Q: What does r2SCAN molecular dynamics give for the recoil ejection of SiBr from the surface of Si(111):H (1 H per top Si) after H → Br exchange at 7.8 sites/nm² (COM kick to SiBr along the outward normal, E_recoil = 16.16 eV, 3 Si-Si bonds to slab, group's Si at depth 2.23 Å from topmost atom, A_cell = 1.15 nm², T = 0 K, one run)?
A: The net spin moment inside the atomic spheres of the SiBr at 81.03 fs is 0.12 μ_B, the net spin moment inside the atomic spheres of the SiBr at 95.47 fs is 0.13 μ_B and the net spin moment inside the atomic spheres of the SiBr at 110.36 fs is 0.18 μ_B.